An isolated sheet of monoclinic Ga₄TeSeS₂ (space group Pm) (3 monolayers) was studied in r2SCAN+D3(BJ) (remark: doubtful), where its E_vac − E_CBM equals 3.6 eV.
Within r²SCAN, a (010)-oriented monoclinic MgZn₃SSe₃ surface (space group Cm) (d_slab = 6.0 Å) is found to have a valence band maximum below the vacuum level of 6.2 eV.
a (100)-oriented orthorhombic Mg₂ZnO₃ surface (space group Cmc2₁) (d_slab = 9.8 Å) was studied in GGA-PBEsol, where its surface energy σ equals 1.4 J m-2.
tetragonal RhCo₄ (space group I4/mmm) was studied in PBEsol+DMFT, where its maximum dynamically screened moment of a d shell in the paramagnetic state equals 0.776 μ_B, its maximum equal-time d-shell moment equals 1.640 μ_B and its QP mass enhancement equals 2.174.
Within PET-OMAD-S (machine-learned potential), a (110)-oriented tetragonal Ca₄Mg surface (space group I4/m) (d_slab = 6.8 Å) is found to have a surface energy σ of 0.4 J m-2.
Within GGA-PBEsol, a (010)-oriented orthorhombic Ti₃Pt₂PdZn₂Al surface (space group Amm2) (d_slab = 12.8 Å) is found to have a calculated bandgap of 0.0 eV.
A silver-for-zinc substitution in hexagonal Au₃Zn (space group P6̄m2) (1 out of 9) was studied in r2SCAN+D4+SOC (remark: doubtful: it includes the strain energy of another functional's geometry), where its substitution energy E_sub equals 0.6 eV.
Within r²SCAN, a (001)-oriented λ-MnO₂ surface (d_slab = 6.0 Å) (remark: not the ground state) is found to have a valence band maximum below the vacuum level of 6.2 eV.
cubic Y₆In₂N (space group Fm3̄m) was studied in r²SCAN, where its enthalpy of formation equals -0.8 eV/atom.
The neutral carbon vacancy in monoclinic C₂BiO₃ (space group C2/m) (36-site supercell, all Δμ = 0 relative to the elemental phases) was studied in PBEsol+D3(BJ) (remark: doubtful: it includes the strain energy of another functional's geometry), where its defect formation enthalpy ΔH_f equals 0.7 eV.
A calcium-for-strontium substitution in tetragonal Sr₂Pt₃Ga₄Sn (space group P4̄m2) (1 out of 8) was studied in GGA-PBEsol, where its substitution energy E_sub equals 0.1 eV.
The neutral gold vacancy in cubic HfAuCu₄ (space group F4̄3m) (supercell of 24 atoms) was studied in r²SCAN, where its average outward displacement of the defect's nearest neighbors equals -0.018 Å and its displacement d_max of the most displaced host atom equals 0.018 Å.
Within MACE-MPA-0 (machine-learned potential), monoclinic Ca₂ScCu₉ (space group C2/m) is found to have a polycrystalline shear modulus in the Voigt-Reuss-Hill approximation of 28.70 GPa, a modulus of elasticity (Hill average) of 76.77 GPa, an elastic modulus C11 of 122.5 GPa, an elastic modulus C12 of 66.11 GPa, an elastic modulus C13 of 52.87 GPa and an elastic modulus C33 of 121.3 GPa.
Within HISS, orthorhombic Mg₂SiO₄ (space group Cmc2₁) is found to have a calculated largest gap near E_F of 8.101 eV and a calculated energy of the lowest unoccupied state relative to the highest occupied state of 8.101 eV. In experiments on Mg2SiO4 (forsterite, Pnma), the band gap is 7.8 eV.
trigonal K₂PdNiH₆ (space group P3̄m1) was studied in GGA-PBEsol, where its enthalpy of formation equals -0.3 eV/atom.
monoclinic CaCoS₂O₈ (space group C2/m) was studied in r2SCAN+rVV10, where its max. atomic spin moment m_s equals 2.655 μ_B.